At the PBE0-D3(BJ) level, gaseous [In(OMe)]2 shows a magnitude of the dipole moment of 0.03 D, an E_HOMO of -5.75 eV, a calculated H-L gap of 4.67 eV, a zero-point energy (ZPE) of 215.5 kJ/mol, a standard-state entropy at 298 K of 443 J/(mol K) and an ω of the strongest IR band (harmonic) of 1105 cm⁻¹.

At the scalar-relativistic r²SCAN level, a single gas-phase pair of neutral Y and Tc atoms (sign convention: + for a positive Tc end, state: lowest found) shows a dipole moment at R = 0.7 Å of 0.54 D, a dipole moment at R = 0.8 Å of -0.21 D, a dipole moment at R = 0.9 Å of -0.34 D, a dipole moment at R = 1 Å of 0.25 D, a dipole moment at R = 1.1 Å of 0.47 D and a dipole moment at R = 1.2 Å of 0.28 D.

At the ωB97M-V without VV10//ωB97X-D3(BJ) level, gaseous Cu(NMe2) (name: (dimethylamido)copper) shows a magnitude of the dipole moment of 2.99 D.

According to ωB97M-V without VV10//ωB97X-D3(BJ), gaseous GeH(OMe)2 (name: hydridodimethoxogermanium) has a magnitude of the dipole moment of 1.43 D.

According to scalar-relativistic r²SCAN, a single gas-phase pair of neutral Cl and Se atoms (sign convention: + for a positive Se end, state: lowest found) has a dipole moment at R = 0.2 Å of -0.36 D, a dipole moment at R = 0.25 Å of -2.13 D, a dipole moment at R = 0.3 Å of -3.59 D, a dipole moment at R = 0.35 Å of -2.46 D, a dipole moment at R = 0.4 Å of -2.68 D and a dipole moment at R = 0.45 Å of -3.13 D.

At the scalar-relativistic r²SCAN level, an isolated pair of neutral Mn and Cd atoms (lowest electronic state found, positive if the Cd end is positive) shows a dipole moment at R = 0.3 Å of 1.41 D, a dipole moment at R = 0.35 Å of 2.03 D, a dipole moment at R = 0.4 Å of 1.90 D, a dipole moment at R = 0.45 Å of 1.85 D, a dipole moment at R = 0.5 Å of 0.88 D and a dipole moment at R = 0.6 Å of 0.21 D.

According to PBE0-D3(BJ), gaseous InH2(NEtMe) has a magnitude of the dipole moment of 0.49 D, an E_HOMO of -5.96 eV, a calculated H-L gap of 4.76 eV, a zero-point energy (ZPE) of 320.0 kJ/mol, a standard-state entropy at 298 K of 370 J/(mol K) and an ω of the strongest IR band (harmonic) of 2963 cm⁻¹.

At the ωB97M-V without VV10//ωB97X-D3(BJ) level, gaseous WF2(NH2) (name: amidodifluorotungsten) (remark: a ground state's spin is unsure) shows a magnitude of the dipole moment of 2.08 D.

According to scalar-relativistic r²SCAN, a single gas-phase pair of neutral S and Cs atoms (sign convention: + for a positive Cs end, state: lowest found) has a dipole moment at R = 0.25 Å of -0.01 D, a dipole moment at R = 0.3 Å of -1.11 D, a dipole moment at R = 0.35 Å of 1.27 D, a dipole moment at R = 0.4 Å of -4.45 D, a dipole moment at R = 0.45 Å of -4.32 D and a dipole moment at R = 0.5 Å of -3.04 D.

At the ωB97M-V without VV10//ωB97X-D3(BJ) level, gaseous Ni(CO)(PF3) (name: carbonyl(trifluorophosphine)nickel) shows a magnitude of the dipole moment of 1.58 D.

At the scalar-relativistic r²SCAN level, a single gas-phase pair of neutral Al and Cd atoms (sign convention: + for a positive Cd end, state: lowest found) shows a dipole moment at R = 1.1 Å of -0.04 D, a dipole moment at R = 1.2 Å of -0.04 D, a dipole moment at R = 1.3 Å of -0.01 D, a dipole moment at R = 1.4 Å of 0.05 D, a dipole moment at R = 1.5 Å of 0.15 D and a dipole moment at R = 1.6 Å of 0.19 D.

According to ωB97X-D3(BJ), gaseous IrI(CO)3 has a permanent electric dipole moment (μ) of 2.47 D.